Ru(0001) slab with an ordered (2×2) overlayer of O adatoms in threefold hcp positions (¼ monolayer), surface Ru atom (bonded to H and 9 Ru; 1.2 Å below the adsorbate-free surface's top heavy atom; one of 2 alike) beside reacted SiH3Cl (split into ClHSi (on O and Ru) and 2 × H (on Ru)), coverage 0.99 per nm² by r²SCAN on r²SCAN+rVV10 geometries (remark: other products may be lower) => ground-state QTAIM charge of Ru 0.05 e, Q_Bader of Ru (final state, incl. core-hole charge) -0.24 e, range (max − min) of Ru 3d5/2 shifts over like atoms in the initial-state approximation 0.18 eV